First-principles data

Q: What does PET-MAD-S 1.6 (machine-learned potential) give for Zn2CdF2Br4 [I4/mmm] (remark: doubtful: the cell and its end members may not have kept one structure)?
A: The mixing energy relative to Cd$_3$F$_2$Br$_4$ and Zn$_3$F$_2$Br$_4$ in the I4/mmm structure is -16.47 meV per atom.